Calculated properties

When a neutral Ag vacancy (site 3 of 3) in Ag5Al3 [C2/m] (24-atom cell, Ag-rich) is calculated with PBEsol, the formation energy is 0.78 eV. Experimentally, Fe (Im-3m) has a mean surface energy of 2.1 J/m² (generally measured just below the melting point). When the (10-10) Fe surface [No. 191] (film 7.8 angstroms in thickness) is calculated with PBEsol (remark: doubtful), the surface energy is 2.98 J/m². When a Bᵢ⁰ center in NiPTa [No. 62] (24-site supercell, all Δμ = 0 relative to the elemental phases) is calculated with r²SCAN, the formation energy is 3.40 eV. When the (110) ordered SrS₀.₂₅Se₀.₇₅ surface [No. 13] (film 11.0 angstroms in thickness) is calculated with HSE06, the theoretical smallest direct gap is 3.415 eV. In experiments on B2Zr (P6/mmm), the formation enthalpy is -1.1145 eV/atom (298 K). When AlB2-type B₂Zr [No. 191] is calculated with r²SCAN, the formation energy is -1.07 eV per atom. When Ca₂GeS₄ [No. 70] is calculated with SevenNet-l3i5 (machine-learned potential), the formation energy is -1.35 eV per atom. When an Au_{Pt} center in AlCuIrPt [No. 216] (1 in every 8 substituted) is calculated with PBEsol, the substitution energy is 0.84 eV. We ran r²SCAN+SOC on Ag substituting for Ir in D019 WIr3 [P63/mmc] (1 in 18) (remark: doubtful: it includes the strain energy of another functional's geometry) and found that its substitution energy is 2.27 eV. We ran mBEEF on a V_{N}⁰ center in Al₄NP₃ [No. 38] (32 atoms per supercell) and found that its theoretical widest gap near the Fermi level is 0.724 eV and its theoretical gap between filled and empty levels is 0.000 eV. We ran r²SCAN on AsC₃Ti₄ [No. 194] and found that its density of states within about 0.4 eV of the Fermi level is 0.338 states/eV per atom. When the (010) ordered K₀.₅Na₀.₅C surface [No. 62] (film 5.4 angstroms in thickness) is calculated with HSE06, the theoretical band gap is 4.11 eV. We ran r²SCAN+SOC on Ta-site vanadium in MnMoTa₂ [No. 123] (1 in every 16 substituted) and found that its density of states within about 0.4 eV of the Fermi level is 0.596 states/eV per atom.